Relaxed structures from a DFT study of Ti on Al's site at the threading edge (a-type) dislocation in AlN (P63mc)

They can include metastable forms and reference structures, such as a clean host or a free molecule. Learned potentials proposed many of the starting structures, and made any amorphous part.

The defect in the dipole's cell (Al339N340Ti, charge +1), relaxed in r2SCAN:
680
Lattice="26.4386 0 -0.0002 1.6211 26.9622 -0.0001 0 0 9.9566" pbc="T T T"
Al 21.049 19.04 0.046
Al 26.334 19.279 0
Al 18.098 19.37 0.004
Al 18.724 24.683 0.001
N 20.016 22.024 1.717
N 8.995 9.065 1.818
N 22.231 16.199 1.844
N 23.602 18.962 1.831
N 18.889 0.207 1.9
N 22.157 0.153 1.9
N 25.452 0.239 1.899
N 2.342 0.409 1.897
N 15.566 0.391 1.897
N 5.667 0.586 1.897
N 12.25 0.581 1.898
N 8.961 0.668 1.899
N 20.549 2.827 1.894
N 23.782 2.826 1.895
N 0.613 2.92 1.896
N 17.3 2.918 1.896
N 3.929 3.088 1.897
N 13.997 3.098 1.897
N 7.291 3.3 1.899
N 10.643 3.31 1.899
N 18.994 5.529 1.892
N 22.174 5.48 1.89
N 25.361 5.512 1.891
N 2.146 5.63 1.895
N 15.787 5.658 1.896
N 5.44 5.846 1.903
N 12.503 5.88 1.904
N 8.987 6.251 1.93
N 20.659 8.193 1.882
N 23.724 8.176 1.882
N 17.619 8.305 1.883
N 26.779 8.259 1.881
N 3.343 8.444 1.878
N 14.638 8.497 1.879
N 6.224 8.733 1.855
N 11.772 8.776 1.853
N 22.203 10.878 1.875
N 25.191 10.919 1.874
N 19.225 10.974 1.877
N 1.701 11.101 1.876
N 16.294 11.18 1.879
N 4.604 11.356 1.87
N 13.39 11.406 1.87
N 7.497 11.617 1.855
N 10.492 11.633 1.855
N 20.739 13.62 1.869
N 23.693 13.568 1.865
N 26.612 13.753 1.873
N 17.843 13.871 1.881
N 3.076 14.009 1.875
N 14.924 14.075 1.876
N 6.001 14.23 1.869
N 8.995 14.315 1.867
N 11.992 14.259 1.869
N 25.107 16.376 1.866
N 19.389 16.556 1.884
N 1.547 16.666 1.879
N 16.461 16.752 1.88
N 4.486 16.872 1.876
N 13.508 16.913 1.877
N 7.482 16.982 1.874
N 10.505 16.995 1.875
N 21.035 19.227 1.903
N 26.367 19.308 1.88
N 18.091 19.41 1.88
N 2.877 19.503 1.881
N 5.91 19.627 1.881
N 15.101 19.561 1.882
N 8.982 19.68 1.881
N 12.055 19.657 1.881
N 24.01 21.774 1.906
N 27.357 22.031 1.896
N 16.893 22.147 1.89
N 4.163 22.203 1.892
N 7.365 22.307 1.889
N 10.545 22.333 1.888
N 13.717 22.277 1.889
N 22.121 24.428 1.909
N 25.473 24.505 1.907
N 2.385 24.703 1.898
N 18.745 24.664 1.904
N 15.444 24.842 1.895
N 5.687 24.871 1.895
N 8.948 24.967 1.894
N 12.188 24.958 1.894
Al 18.429 21.178 2.426
Al 20.368 23.735 2.438
Al 18.91 2.025 2.474
Al 22.164 1.971 2.474
Al 25.434 2.044 2.475
Al 2.304 2.203 2.476
Al 15.611 2.195 2.474
Al 5.64 2.389 2.475
Al 12.285 2.391 2.474
Al 8.967 2.484 2.474
Al 20.574 4.631 2.475
Al 23.774 4.627 2.476
Al 0.559 4.715 2.477
Al 17.364 4.721 2.476
Al 3.831 4.877 2.479
Al 14.102 4.893 2.478
Al 7.184 5.089 2.501
Al 10.742 5.108 2.495
Al 19.103 7.328 2.479
Al 22.187 7.276 2.478
Al 25.279 7.307 2.479
Al 1.911 7.421 2.481
Al 16.053 7.454 2.481
Al 4.914 7.613 2.483
Al 13.072 7.648 2.482
Al 7.749 7.922 2.487
Al 10.261 7.95 2.491
Al 20.688 9.982 2.479
Al 23.71 9.963 2.478
Al 26.719 10.05 2.478
Al 17.698 10.101 2.479
Al 3.237 10.241 2.477
Al 14.761 10.299 2.476
Al 6.138 10.511 2.472
Al 11.864 10.549 2.472
Al 8.999 10.763 2.47
Al 22.205 12.651 2.477
Al 25.2 12.694 2.477
Al 19.227 12.756 2.479
Al 1.699 12.891 2.476
Al 16.316 12.98 2.477
Al 4.605 13.143 2.474
Al 13.401 13.193 2.474
Al 7.517 13.367 2.475
Al 10.48 13.383 2.475
Al 23.714 15.318 2.477
Al 20.724 15.379 2.48
Al 26.628 15.531 2.477
Al 17.856 15.669 2.48
Al 3.08 15.8 2.476
Al 14.933 15.865 2.477
Al 6.013 16.003 2.476
Al 11.984 16.031 2.476
Al 8.996 16.083 2.476
Al 22.24 17.903 2.472
Al 25.078 18.134 2.476
Al 19.492 18.363 2.489
Al 1.471 18.457 2.48
Al 16.542 18.541 2.48
Al 4.43 18.655 2.477
Al 13.547 18.696 2.475
Al 7.459 18.762 2.475
Al 10.51 18.775 2.475
Al 22.681 20.461 2.471
Al 25.829 21.038 2.468
Al 2.607 21.272 2.471
Al 15.256 21.342 2.468
Al 5.796 21.407 2.472
Al 12.11 21.441 2.472
Al 8.961 21.463 2.472
Al 23.838 23.591 2.478
Al 27.211 23.814 2.475
Al 17.036 23.937 2.469
Al 4.08 23.987 2.473
Al 7.338 24.096 2.473
Al 10.561 24.125 2.473
Al 13.781 24.069 2.472
Al 22.138 26.28 2.475
Al 25.445 26.324 2.475
Al 2.338 26.496 2.475
Al 18.806 26.466 2.469
Al 15.487 26.644 2.472
Al 5.66 26.665 2.473
Al 8.948 26.767 2.473
Al 12.207 26.761 2.472
N 7.717 7.836 4.341
N 10.291 7.852 4.342
N 9.001 10.733 4.327
N 23.72 15.297 4.35
N 22.235 17.859 4.328
N 25.059 18.123 4.347
N 18.909 2.039 4.385
N 22.162 1.984 4.385
N 25.434 2.066 4.385
N 2.304 2.231 4.385
N 15.612 2.216 4.385
N 5.645 2.416 4.39
N 12.284 2.413 4.389
N 8.968 2.506 4.39
N 20.575 4.639 4.38
N 23.772 4.639 4.379
N 0.555 4.732 4.38
N 17.368 4.732 4.381
N 3.827 4.899 4.385
N 14.109 4.909 4.385
N 7.205 5.124 4.392
N 10.735 5.134 4.392
N 19.108 7.324 4.371
N 22.187 7.276 4.371
N 25.274 7.307 4.371
N 1.898 7.415 4.368
N 16.069 7.442 4.369
N 4.884 7.589 4.362
N 13.106 7.619 4.362
N 20.685 9.974 4.367
N 23.711 9.956 4.366
N 26.725 10.038 4.365
N 17.692 10.085 4.367
N 3.243 10.222 4.364
N 14.758 10.277 4.366
N 6.144 10.483 4.353
N 11.862 10.519 4.352
N 22.202 12.64 4.361
N 19.212 12.737 4.364
N 25.211 12.679 4.36
N 1.714 12.873 4.364
N 16.304 12.96 4.368
N 4.62 13.123 4.362
N 13.39 13.172 4.362
N 7.527 13.348 4.351
N 10.475 13.363 4.351
N 20.707 15.355 4.356
N 26.637 15.516 4.361
N 17.848 15.649 4.37
N 3.09 15.782 4.366
N 14.927 15.85 4.368
N 6.021 15.99 4.362
N 11.979 16.019 4.362
N 8.997 16.073 4.36
N 19.488 18.334 4.373
N 1.458 18.441 4.37
N 16.556 18.535 4.374
N 4.425 18.648 4.371
N 13.553 18.69 4.371
N 7.458 18.759 4.369
N 10.512 18.772 4.369
N 22.596 20.552 4.395
N 25.786 21.051 4.402
N 18.467 21.184 4.359
N 2.588 21.282 4.388
N 15.276 21.348 4.38
N 5.789 21.417 4.381
N 12.119 21.448 4.378
N 8.962 21.472 4.378
N 23.825 23.608 4.403
N 20.378 23.722 4.364
N 27.202 23.836 4.392
N 4.076 24.01 4.386
N 17.048 23.951 4.387
N 7.339 24.115 4.383
N 10.565 24.14 4.382
N 13.789 24.084 4.383
N 22.132 26.283 4.393
N 25.442 26.345 4.391
N 2.337 26.525 4.387
N 18.808 26.485 4.383
N 5.662 26.693 4.387
N 15.49 26.665 4.387
N 8.951 26.789 4.386
N 12.209 26.78 4.386
Al 5.429 5.856 4.94
Al 12.515 5.889 4.937
Al 8.989 6.309 4.86
Al 8.998 9.005 4.94
Al 18.885 0.242 4.963
Al 22.163 0.183 4.963
Al 25.461 0.273 4.963
Al 2.348 0.442 4.964
Al 15.557 0.427 4.964
Al 5.67 0.613 4.961
Al 12.244 0.607 4.961
Al 8.96 0.69 4.96
Al 0.616 2.948 4.961
Al 17.298 2.945 4.96
Al 20.55 2.851 4.962
Al 23.786 2.85 4.962
Al 3.931 3.117 4.959
Al 13.994 3.125 4.958
Al 7.292 3.33 4.953
Al 10.641 3.336 4.952
Al 18.999 5.541 4.96
Al 22.176 5.492 4.961
Al 25.36 5.525 4.96
Al 2.139 5.644 4.956
Al 15.797 5.669 4.955
Al 20.66 8.19 4.965
Al 23.724 8.174 4.964
Al 17.621 8.296 4.964
Al 26.779 8.254 4.964
Al 3.339 8.431 4.964
Al 14.644 8.479 4.963
Al 6.229 8.699 4.954
Al 11.767 8.737 4.954
Al 22.202 10.865 4.968
Al 25.2 10.905 4.967
Al 19.216 10.956 4.967
Al 1.713 11.082 4.965
Al 16.283 11.156 4.964
Al 4.619 11.332 4.962
Al 13.378 11.381 4.962
Al 7.511 11.587 4.959
Al 10.482 11.603 4.959
Al 23.701 13.546 4.969
Al 20.728 13.594 4.971
Al 26.628 13.732 4.966
Al 17.826 13.841 4.966
Al 3.095 13.984 4.964
Al 14.908 14.049 4.965
Al 6.017 14.208 4.963
Al 11.978 14.237 4.964
Al 8.996 14.297 4.961
Al 22.231 16.163 4.969
Al 25.112 16.354 4.968
Al 19.38 16.512 4.97
Al 1.558 16.641 4.968
Al 16.452 16.727 4.97
Al 4.495 16.853 4.968
Al 13.498 16.895 4.968
Al 7.486 16.971 4.966
Al 10.501 16.983 4.965
Al 23.559 18.937 4.98
Al 21.066 19.101 4.987
Al 26.341 19.281 4.976
Al 18.107 19.386 4.979
Al 2.865 19.49 4.974
Al 15.102 19.549 4.972
Al 5.906 19.623 4.969
Al 8.979 19.678 4.967
Al 12.054 19.651 4.968
Al 24.01 21.787 4.978
Al 27.353 22.047 4.974
Al 4.16 22.217 4.969
Al 16.884 22.162 4.967
Al 7.364 22.319 4.966
Al 10.544 22.343 4.965
Al 13.714 22.287 4.967
Al 22.136 24.461 4.961
Al 25.486 24.54 4.968
Al 2.391 24.734 4.968
Al 18.724 24.709 4.962
Al 5.69 24.896 4.965
Al 15.433 24.869 4.966
Al 8.948 24.986 4.964
Al 12.183 24.977 4.963
Al 19.938 22.083 5.097
N 6.224 8.733 6.833
N 11.771 8.776 6.832
N 8.995 9.065 6.797
N 4.604 11.356 6.849
N 13.39 11.406 6.848
N 7.497 11.617 6.833
N 10.492 11.633 6.833
N 20.739 13.619 6.848
N 23.693 13.568 6.844
N 6 14.23 6.847
N 8.995 14.315 6.845
N 11.992 14.259 6.848
N 22.232 16.197 6.825
N 25.104 16.381 6.844
N 23.591 18.993 6.848
N 18.887 0.21 6.879
N 22.157 0.155 6.878
N 25.452 0.239 6.878
N 2.342 0.408 6.875
N 15.567 0.392 6.877
N 5.667 0.585 6.876
N 12.251 0.58 6.876
N 8.961 0.668 6.877
N 20.548 2.828 6.873
N 23.782 2.826 6.873
N 0.613 2.92 6.874
N 17.3 2.919 6.874
N 3.929 3.088 6.875
N 13.997 3.098 6.875
N 7.291 3.3 6.878
N 10.643 3.31 6.878
N 18.994 5.53 6.87
N 22.174 5.48 6.868
N 25.361 5.512 6.869
N 2.146 5.63 6.874
N 15.787 5.658 6.875
N 5.44 5.846 6.881
N 12.503 5.88 6.882
N 8.987 6.251 6.908
N 20.659 8.193 6.861
N 23.724 8.176 6.86
N 17.619 8.305 6.861
N 26.78 8.259 6.86
N 3.343 8.445 6.857
N 14.638 8.497 6.857
N 22.203 10.878 6.853
N 25.192 10.919 6.852
N 19.225 10.974 6.855
N 1.7 11.101 6.854
N 16.294 11.18 6.857
N 26.611 13.755 6.852
N 17.842 13.87 6.859
N 3.076 14.009 6.854
N 14.924 14.075 6.854
N 19.388 16.553 6.862
N 1.546 16.667 6.857
N 16.46 16.752 6.859
N 4.485 16.872 6.855
N 13.507 16.913 6.855
N 7.482 16.982 6.853
N 10.504 16.995 6.853
N 21.031 19.209 6.852
N 26.363 19.308 6.857
N 18.09 19.415 6.861
N 2.875 19.503 6.859
N 5.909 19.627 6.859
N 15.1 19.562 6.861
N 8.981 19.68 6.859
N 12.055 19.656 6.859
N 23.986 21.776 6.9
N 20.074 21.98 6.898
N 27.348 22.028 6.881
N 16.901 22.143 6.869
N 4.16 22.202 6.872
N 7.365 22.307 6.868
N 10.546 22.333 6.867
N 13.719 22.277 6.868
N 22.117 24.435 6.883
N 25.47 24.506 6.885
N 2.383 24.702 6.877
N 18.75 24.666 6.874
N 15.446 24.841 6.874
N 5.687 24.87 6.874
N 8.948 24.966 6.872
N 12.188 24.957 6.873
Al 6.138 10.511 7.45
Al 8.999 10.763 7.448
Al 22.236 17.909 7.435
Al 19.493 18.362 7.449
Al 22.546 20.499 7.396
Al 25.8 21.035 7.439
Al 18.446 21.178 7.434
Al 2.601 21.272 7.449
Al 15.262 21.343 7.449
Al 23.828 23.596 7.444
Al 20.375 23.729 7.421
Al 17.042 23.935 7.444
Al 22.137 26.281 7.444
Al 18.91 2.026 7.452
Al 22.164 1.972 7.451
Al 25.434 2.044 7.453
Al 2.303 2.203 7.454
Al 15.612 2.195 7.453
Al 5.64 2.389 7.454
Al 12.286 2.39 7.452
Al 8.967 2.484 7.453
Al 20.574 4.631 7.454
Al 23.774 4.628 7.454
Al 0.559 4.715 7.455
Al 17.364 4.722 7.454
Al 3.831 4.877 7.458
Al 14.102 4.893 7.456
Al 7.184 5.089 7.479
Al 10.743 5.108 7.473
Al 19.103 7.328 7.458
Al 22.187 7.276 7.456
Al 25.279 7.307 7.457
Al 1.911 7.421 7.46
Al 16.053 7.454 7.459
Al 4.914 7.613 7.461
Al 13.072 7.647 7.46
Al 7.749 7.923 7.466
Al 10.261 7.95 7.469
Al 20.688 9.982 7.457
Al 23.71 9.963 7.456
Al 17.697 10.101 7.458
Al 26.719 10.05 7.457
Al 3.237 10.241 7.455
Al 14.761 10.298 7.454
Al 11.864 10.549 7.45
Al 22.205 12.651 7.455
Al 25.2 12.694 7.455
Al 19.226 12.756 7.457
Al 1.698 12.892 7.454
Al 16.315 12.98 7.454
Al 4.605 13.144 7.452
Al 13.4 13.193 7.452
Al 7.517 13.367 7.453
Al 10.48 13.383 7.453
Al 23.714 15.318 7.455
Al 20.723 15.379 7.457
Al 26.626 15.534 7.454
Al 17.855 15.668 7.456
Al 3.079 15.8 7.455
Al 14.932 15.865 7.454
Al 6.013 16.003 7.455
Al 11.983 16.031 7.454
Al 8.996 16.083 7.454
Al 25.068 18.143 7.454
Al 1.466 18.458 7.457
Al 16.544 18.542 7.454
Al 4.429 18.655 7.455
Al 13.547 18.696 7.454
Al 7.458 18.762 7.453
Al 10.51 18.775 7.453
Al 5.795 21.407 7.451
Al 12.111 21.441 7.451
Al 8.961 21.463 7.451
Al 27.207 23.812 7.451
Al 4.078 23.987 7.452
Al 7.338 24.096 7.451
Al 10.562 24.124 7.451
Al 13.783 24.069 7.45
Al 25.444 26.325 7.451
Al 2.337 26.496 7.453
Al 18.807 26.463 7.452
Al 15.488 26.643 7.45
Al 5.659 26.665 7.452
Al 8.948 26.767 7.451
Al 12.207 26.76 7.451
N 19.108 7.324 9.349
N 22.187 7.276 9.349
N 25.274 7.308 9.349
N 1.898 7.415 9.346
N 16.069 7.442 9.347
N 4.884 7.589 9.34
N 13.106 7.618 9.34
N 7.717 7.836 9.319
N 10.291 7.852 9.32
N 20.685 9.974 9.345
N 23.711 9.957 9.344
N 26.725 10.038 9.343
N 17.692 10.085 9.345
N 3.243 10.222 9.342
N 14.757 10.276 9.344
N 6.143 10.483 9.331
N 11.861 10.519 9.331
N 9.001 10.733 9.305
N 22.202 12.64 9.339
N 19.212 12.738 9.342
N 25.211 12.679 9.339
N 1.713 12.874 9.342
N 16.302 12.958 9.346
N 4.62 13.123 9.34
N 13.389 13.172 9.34
N 7.527 13.348 9.329
N 10.475 13.363 9.329
N 23.721 15.298 9.328
N 20.708 15.356 9.334
N 26.635 15.519 9.339
N 17.843 15.644 9.347
N 3.089 15.782 9.344
N 14.925 15.848 9.346
N 6.02 15.99 9.34
N 11.978 16.018 9.34
N 8.997 16.073 9.338
N 22.236 17.865 9.298
N 25.053 18.126 9.323
N 19.48 18.322 9.347
N 1.452 18.443 9.348
N 4.422 18.648 9.349
N 13.552 18.69 9.349
N 7.457 18.759 9.348
N 10.511 18.772 9.348
N 18.907 2.038 9.364
N 22.164 1.988 9.363
N 25.435 2.067 9.363
N 2.304 2.231 9.364
N 15.614 2.212 9.364
N 5.645 2.416 9.368
N 12.285 2.412 9.368
N 8.968 2.505 9.368
N 20.574 4.64 9.358
N 23.773 4.64 9.357
N 0.555 4.732 9.359
N 17.368 4.732 9.359
N 3.827 4.899 9.363
N 14.11 4.908 9.363
N 7.205 5.124 9.37
N 10.735 5.134 9.37
N 16.551 18.53 9.351
N 22.385 20.645 9.388
N 25.751 21.045 9.378
N 18.474 21.173 9.365
N 2.581 21.281 9.366
N 15.282 21.349 9.36
N 5.787 21.417 9.359
N 12.12 21.448 9.356
N 8.961 21.472 9.356
N 23.823 23.621 9.378
N 20.403 23.745 9.368
N 27.199 23.835 9.369
N 17.052 23.946 9.363
N 4.075 24.009 9.364
N 7.338 24.115 9.361
N 10.565 24.14 9.36
N 13.789 24.083 9.362
N 22.137 26.296 9.368
N 25.443 26.348 9.369
N 2.337 26.524 9.365
N 18.81 26.469 9.368
N 5.662 26.692 9.365
N 15.49 26.662 9.365
N 8.951 26.789 9.364
N 12.209 26.78 9.364
Al 8.989 6.309 9.838
Al 18.883 0.24 9.941
Al 22.168 0.192 9.941
Al 25.462 0.275 9.942
Al 2.348 0.442 9.942
Al 15.56 0.421 9.941
Al 5.67 0.613 9.94
Al 12.245 0.606 9.939
Al 8.96 0.69 9.938
Al 0.617 2.949 9.939
Al 17.298 2.944 9.939
Al 20.549 2.851 9.94
Al 23.787 2.853 9.94
Al 3.931 3.117 9.937
Al 13.995 3.124 9.936
Al 7.292 3.329 9.931
Al 10.641 3.336 9.93
Al 18.999 5.541 9.938
Al 22.176 5.492 9.94
Al 25.36 5.526 9.938
Al 2.139 5.644 9.934
Al 15.797 5.669 9.933
Al 5.429 5.856 9.918
Al 12.516 5.888 9.915
Al 20.66 8.19 9.943
Al 23.724 8.175 9.943
Al 17.621 8.296 9.943
Al 26.779 8.255 9.942
Al 3.339 8.431 9.942
Al 14.644 8.479 9.941
Al 6.229 8.699 9.932
Al 11.767 8.737 9.932
Al 8.998 9.005 9.918
Al 22.202 10.865 9.946
Al 25.2 10.905 9.945
Al 19.216 10.956 9.946
Al 1.713 11.083 9.943
Al 16.282 11.155 9.943
Al 4.619 11.332 9.94
Al 13.378 11.38 9.94
Al 7.511 11.587 9.937
Al 10.482 11.603 9.937
Al 23.701 13.546 9.948
Al 20.729 13.594 9.949
Al 26.628 13.733 9.944
Al 17.824 13.837 9.944
Al 3.095 13.985 9.942
Al 14.907 14.048 9.944
Al 6.017 14.208 9.942
Al 11.978 14.237 9.942
Al 8.996 14.297 9.94
Al 22.233 16.163 9.945
Al 25.111 16.355 9.947
Al 19.373 16.5 9.948
Al 1.558 16.642 9.946
Al 16.448 16.724 9.948
Al 4.495 16.854 9.946
Al 13.497 16.895 9.946
Al 7.485 16.971 9.944
Al 10.5 16.983 9.944
Al 23.551 18.942 9.937
Al 15.101 19.549 9.949
Al 5.904 19.623 9.947
Al 8.979 19.678 9.945
Al 12.053 19.652 9.946
Al 23.996 21.81 9.95
Ti 20.266 21.893 9.884
Al 27.344 22.046 9.947
Al 4.157 22.217 9.946
Al 7.364 22.319 9.944
Al 10.544 22.343 9.943
Al 13.717 22.286 9.944
Al 25.491 24.546 9.946
Al 2.39 24.733 9.945
Al 5.69 24.895 9.943
Al 15.436 24.866 9.942
Al 8.948 24.986 9.942
Al 12.184 24.976 9.941
Al 2.862 19.49 9.952
Al 16.899 22.161 9.95
Al 22.169 24.497 9.953
